CrMoN2 (space group P63/mmc) by PET-OMat-S (machine-learned potential) (remark: without LO-TO splitting) -> maximum zone-center phonon frequency (no LO-TO splitting) 612 cm⁻¹